Sc₁₃Ge₁₆ (Cmmm, orthorhombic) by DFT (r2SCAN) → density 5.12 g/cm³, energy above competing phases 39 meV/atom, cohesive energy 4.71 eV/atom, states at Fermi level 0.46 per eV per atom
Ba₂ZrNbO₆ (P3̄, trigonal) by DFT (r2SCAN) → density 6.07 g/cm³, energy above competing phases 110 meV/atom, cohesive energy 6.57 eV/atom
Ta₂NbN₃ (P6̄2m, hexagonal) by DFT (r2SCAN) → density 12.09 g/cm³, cohesive energy 7.44 eV/atom, states at Fermi level 0.102 per eV per atom
HoCu₄Ag (F4̄3m, cubic) by DFT (r2SCAN) → density 9.98 g/cm³, energy above competing phases -47 meV/atom, states at Fermi level 0.56 per eV per atom